{"formula": "bulk AlF3", "sg": "R-3c", "case": "etch reaction AlF3(s) + Hhfac(g) → AlF2(hfac)(g) + HF(g)", "xc": "ωB97M-V//r2SCAN+rVV10", "remark": "only r2SCAN+rVV10 has a lab check's verdict", "overall reaction energy per atom removed [eV]": 2.32}